Computed values

compound & symmetry & system & method & result \\
\hline
Li$_2$Sr$_2$CTe & Pmn2$_1$ & +0.8% strain applied along the [100] axis & GGA-PBEsol & hole mass (harmonic mean over directions) 0.455 m_e; energy relative to the unstrained cell 0.229 meV/atom; uniaxial stress, positive in tension 0.514 GPa \\
Pb$_2$HfTiO$_6$ & R3m & - & GGA-PBEsol & hole mass (harmonic mean over directions) 0.623 m_e; energy relative to the Pmm2 structure -1.44 meV/atom \\
HfGe3O8 & C2/m & on the lattice of TiGe3O8 & GGA-PBEsol & hole mass (harmonic mean over directions) 1.430 m_e \\
antifluorite Li$_2$Te & - & at 1 gigapascals & r2SCAN meta-GGA & hole mass (harmonic mean over directions) 0.486 m_e \\